Calculated properties

Task: estimate the r2SCAN result for interstitial H in bixbyite In2O3 (space group Ia-3) (in its lowest form at each charge) (remark: not checked against measurements).
Answer: lowest eigenvalue of the elastic dipole tensor in charge state +1, with the Fermi level at the VBM (positive for lattice expansion) 2.9 eV, second-largest principal value of the elastic dipole tensor Pij at q = +1 with the Fermi level at the valence band edge (positive sign for expansion) 3.7 eV and largest principal value of the elastic dipole tensor in charge state +1 with the Fermi level at the VBM (positive for lattice expansion) 5.3 eV

Task: estimate the LC-ωPBE-D3(BJ)/SMD//B3LYP-D4 result for the aqueous cleavage of the Si-N bond of Si(NHSiH3)(NH2)2-NHSiH3 (a cluster model of silicon nitride) by HF with H3O⁺ (3 further explicit waters, etchant at 1 mol/L, its parts already together, associative path) (remark: this method missed its lab check; probably overstates the barrier, as another protonated group would leave first; ωB97M-V's Si-N barriers are far below those from measured etch rates).
Answer: ΔG‡(25 °C, largest rise from reactants or any earlier minimum) 47.8 kJ mol⁻¹ and log10 of the Eyring rate constant per bond (s⁻¹) at 25 °C and 1 M preassociated etchant 4.4

Q: What does harmonic transition-state theory on optB88-vdW//rev-vdW-DF2 give for the cleavage of cyclo[CH(SiCl)CHCHCHCH]* to give C5H5* and SiCl* over Si-terminated PtSi(011) (unit cell with b < a < c) (remark: the same calculation in rev-vdW-DF2 missed its lab check on barriers)?
A: The log10 of the rate constant of the forward reaction in s⁻¹ at 200 °C is 6.3, the log10 of the rate constant of the forward reaction in s⁻¹ at 300 °C is 7.7, the log10 of the rate constant of the forward reaction in s⁻¹ at 400 °C is 8.6 and the common logarithm of the rate constant of the back reaction in s⁻¹ per site, at 300 °C and unit coverages is 10.9.

Q: What does rev-vdW-DF2 give for SiH3I* on TiSi2(131) (C54 phase, Si/Ti termination, cell with a < b < c) (remark: this method missed its lab check; some starts fell apart, so it may be short-lived)?
A: The ΔE_ads (negative for stable adsorption) is -1.76 eV and the formation energy referenced to gas-phase SiH4, HI and H2 is -2.41 eV.

Q: What does ωB97M-V/SMD//B3LYP-D4 give for the cleavage by aqueous HF of the P–O bond in the PSG cluster model PO(OH)2-OPO(OH)2 (3 further explicit waters, etchant at 1 mol/L, associative path) (remark: this method missed its lab check; the change with temperature is unreliable)?
A: The ΔG‡(80 °C, largest rise from reactants or any earlier minimum) is 80.3 kJ mol⁻¹ and the log10(k_Eyring/s⁻¹) per bond at 80 °C with 1 mol/L etchant is 1.0.

Q: What does ωB97M-V//ωB97X-D3(BJ) give for the reaction WSF4⁺(g) → WSF3(g) + F⁺(g) (remark: not checked against measurements)?
A: The energy change on dissociation at 0 K is 11.71 eV.

Q: What does rev-vdW-DF2 give for Ni/Si-terminated NiSi(111) with one Si atom 0.3 Å below the surface replaced by Hf (axes b < a < c)?
A: The vertical position of Hf above the clean surface's outermost atoms is -0.10 Å, the Hf displacement from the ideal lattice site is 0.72 Å, the closest hafnium–nickel contact distance is 2.46 Å, the closest hafnium–silicon contact distance is 2.74 Å, the partial charge on Hf from Bader analysis is 1.40 e and the greatest distance moved by a host atom is 0.26 Å.

Q: What does r2SCAN give for an O atom (bonded to 1 In, 1 Ga and 1 Zn; 2.76 Å from the defect) at an O vacancy holding two H (charge 0; as two H on metals; the missing O was bonded to 4 In; nearest metals In at 1.9 Å, In at 2.2 Å, In at 2.4 Å, In at 2.4 Å and Ga at 3.4 Å) in amorphous In-Ga-Zn-O (In:Ga:Zn = 3:1:2) (remark: not checked against measurements; a learned potential made the glass; with the core hole its sign may differ)?
A: The initial-state oxygen 1s core-electron binding energy minus its mean value in the film without defects is -0.28 eV and the initial-state ΔBE(O 1s) vs. the same atom without the defect is -0.13 eV.